Simulation summary

TlBiSeF2 in P3m1, No. 156 by r²SCAN+rVV10 => calculated E_g 2.1 eV
Zr3Rh2 in P6_3mc, No. 186 by r2SCAN => volume per atom 19 Å^3/atom